| Crystal | Space group | Case | Functional | Result |
|---|---|---|---|---|
| PbSi5C6 | P3m1, #156 | - | LAK | m_e* 0.42 mₑ |
| Al3P2As | Pmm2, #25 | - | DFT (PBE) | static relative permittivity 10.8 |
| BiSbSTe2 | Pm | +2.25% biaxial strain in the (001) plane | DFT (PBEsol) | unit cell dimension a 7.421 Å; lattice parameter b 4.290 Å; lattice constant c 10.08 Å; density 6.619 g/cc; mean nearest-neighbour (NN) spacing 2.827 Å; shortest Sb nearest-neighbour distance 2.565 Å |
| AgCd | Pm-3m, #221 | - | optB88-vdW | density of electronic states g(E) within roughly 0.2 eV on either side of the Fermi level 0.258 states/eV per atom |